Computed values

## TiMoS3Se (P3m1), under uniaxial strain of +0.75% in the [11-20] direction
BEEF-vdW results
density of states within about 0.2 eV of the Fermi level: 0.387 states/eV per atom
energy relative to the unstrained cell: 0.457 meV/atom
uniaxial stress, positive in tension: 0.995 GPa

## TaW5 (Cmmm)
DFT (r2SCAN) results
density of states within about 0.2 eV of the Fermi level: 0.333 states/eV per atom
Drude plasma energy (mean over directions): 6.444 eV
resistivity times mean free path, ρλ (mean over directions): 11.00 10⁻¹⁶ Ω m²

## NiAgCu3 (Imm2), +3% biaxial strain in the (001) plane
hybrid DFT (HSE06) results
density of states within about 0.2 eV of the Fermi level: 0.273 states/eV per atom
energy relative to the unstrained cell: 9.541 meV/atom
mean in-plane stress, positive in tension: 4.025 GPa

## In3BN2P2 (Pm), constrained to the Ga3BN2P2 lattice
DFT (PBEsol) results
density of states within about 0.2 eV of the Fermi level: 0.063 states/eV per atom

## orthorhombic OsB2 (Pmmn), -1% (001) biaxial strain
DFT (r2SCAN) results
density of states within about 0.2 eV of the Fermi level: 0.180 states/eV per atom
Drude plasma energy (mean over directions): 4.781 eV
resistivity times mean free path, ρλ (mean over directions): 14.88 10⁻¹⁶ Ω m²
energy relative to the unstrained cell: 4.043 meV/atom
mean in-plane stress, positive in tension: -7.289 GPa

## NbMo3 (P4/mmm)
DFT (PBEsol) results
density of states within about 0.2 eV of the Fermi level: 0.540 states/eV per atom
shear modulus (Hill average): 112.7 GPa
Young's modulus (Hill average): 294.9 GPa
elastic constant C11: 458.9 GPa
elastic constant C12: 157.4 GPa
elastic constant C13: 155.0 GPa

## MgAuP (P4/nmm)
hybrid DFT (HSE06) results
density of states within about 0.2 eV of the Fermi level: 0.026 states/eV per atom

## K2YRuO6 (Fm-3m)
DFT (PBEsol) results
density of states within about 0.2 eV of the Fermi level: 0.400 states/eV per atom
shear modulus (Hill average): 69.52 GPa
Young's modulus (Hill average): 176.9 GPa
elastic constant C11: 287.1 GPa
elastic constant C12: 50.80 GPa
elastic constant C44: 48.01 GPa

## VIr2Zn (P4/mmm)
DFT (PBEsol) results
density of states within about 0.2 eV of the Fermi level: 0.751 states/eV per atom
mean Fermi velocity: 5.016 10⁵ m/s
shear modulus (Hill average): 103.0 GPa
Young's modulus (Hill average): 272.0 GPa
elastic constant C11: 430.6 GPa
elastic constant C12: 128.8 GPa

## LaZnGa2 (R-3m)
DFT (PBEsol) results
density of states within about 0.2 eV of the Fermi level: 0.370 states/eV per atom
mean Fermi velocity: 5.775 10⁵ m/s
shear modulus (Hill average): 43.47 GPa
Young's modulus (Hill average): 108.9 GPa
elastic constant C11: 141.3 GPa
elastic constant C12: 42.82 GPa

## PdPt3Zn4 (P4/mmm)
N12 results
density of states within about 0.2 eV of the Fermi level: 0.190 states/eV per atom

## LiCuH (P4/mmm), constrained to the LiPdH lattice
optB88-vdW results
density of states within about 0.2 eV of the Fermi level: 0.236 states/eV per atom
mean Fermi velocity: 8.364 10⁵ m/s
Drude plasma energy (mean over directions): 6.739 eV
Drude plasma energy (in the basal plane): 7.078 eV
Drude plasma energy (along c): 6.003 eV
resistivity times mean free path, ρλ (mean over directions): 9.568 10⁻¹⁶ Ω m²